Computed values

We ran rev-vdW-DF2 on Mo in place of one Cu atom 1.0 Å below the Al-terminated θ-CuAl2(001) surface (remark: this method missed its lab check on pure metals) and found that its substitutional energy of Mo at the Cu site (μ_Mo and μ_Cu from the pure solids) is 0.72 eV and its segregation energy relative to the equivalent site 3.5 Å below the surface (negative if this site is favored) is -0.71 eV. When the gas-phase dissociative electron attachment e⁻ + W(OMe)4 → W(OMe)3 + OCH3⁻ is calculated with r2SCAN-D4//ωB97X-D3(BJ) (remark: not checked against measurements), the thermodynamic energy threshold E_thr at 0 K is 2.75 eV. When the gas-phase dissociative ionization e⁻ + InCl3(py) → InCl3 + pyridine⁺ + 2 e⁻ (py: pyridine) is calculated with r2SCAN-D4//ωB97X-D3(BJ) (remark: not checked against measurements), the thermodynamic energy threshold E_thr at 0 K is 10.24 eV. We ran r2SCAN+rVV10 on the reaction Ge2H6(g) → GeH3* + GeH3* (dissociative adsorption) at the two atoms of one dimer (bare Ge and bare Ge) on otherwise H-covered Si0.75Ge0.25(001)-2×1, strained to the lattice of Si (−1.0%) (2.36 nm² cell) (remark: not checked against measurements; one random arrangement of the alloy) and found that its E_ads of the unreacted molecule (negative = bound) is -0.52 eV and its energy of the product at the best site found, relative to the separated reactants is -2.21 eV.